First-principles data

Q: What does r²SCAN give for VWPd [P4/nmm]?
A: The DOS within ~0.4 eV of E_F is 0.708 states/eV per atom.

Task: estimate the r2SCAN+SOC result for a neutral Se-on-Te antisite (site 1 of 2) in Sc6Si2Te3Se [P-1] (36-atom cell).
Answer: DOS within ~0.4 eV of E_F 0.366 states/eV per atom

Q: What does GGA-PBEsol give for Pd₃PtNi₄Sn₈ [I4mm]?
A: The DOS within ~0.4 eV of E_F is 0.381 states/eV per atom.

Task: estimate the r²SCAN result for the neutral Ag_Al defect (site 4 of 4) in AgGa₂Al₅ [C2/m] (supercell of 32 atoms).
Answer: DOS within ~0.4 eV of E_F 0.329 states/eV per atom

Q: What does vdW-DF2 give for Zr₁₀Mo₁₀B₂C₁₃ [P1] (widely separated impurity pair)?
A: The DOS within ~0.4 eV of E_F is 0.467 states/eV per atom.

Task: estimate the r2SCAN-L result for Ta₄NbMo [P4/mmm].
Answer: DOS within ~0.4 eV of E_F 1.170 states/eV per atom

Task: estimate the HSE06 result for Ni₅In₃Sn₂ [Cmcm].
Answer: DOS within ~0.4 eV of E_F 0.297 states/eV per atom

Task: estimate the r²SCAN result for the neutral v_O defect in MgLa₃O [Pm3̄m] (supercell of 40 atoms).
Answer: DOS within ~0.4 eV of E_F 0.916 states/eV per atom

Q: What does BEEF-vdW give for the Fe_Pt defect (next to 8 Cr and 4 Pt) in Cr₅Pt₃ [Cmmm] (substitution level 1/12)?
A: The DOS within ~0.4 eV of E_F is 1.297 states/eV per atom, the spin polarization around the Fermi energy is 2.46 %, the net μ_spin per cell is 1.613 Bohr magnetons and the maximum local spin moment is 0.464 Bohr magnetons.

Q: What does r²SCAN give for Co₉PdB₄P₂ [P1] (two solute atoms near each other)?
A: The DOS within ~0.4 eV of E_F is 0.554 states/eV per atom, the spin polarization around the Fermi energy is -36.08 %, the net μ_spin per cell is 19.82 Bohr magnetons, the maximum local spin moment is 1.308 Bohr magnetons and the defect–defect interaction energy (negative if attractive) is -0.638 eV.

Q: What does GGA-PBEsol give for the neutral Nb_Hf defect in Hf₂NbAl [Cmcm] (supercell of 32 atoms)?
A: The DOS within ~0.4 eV of E_F is 0.922 states/eV per atom.

Q: What does OFR2 give for the Si_Al defect in TiAuAl [I4mm] (substitution level 1/9)?
A: The DOS within ~0.4 eV of E_F is 0.537 states/eV per atom.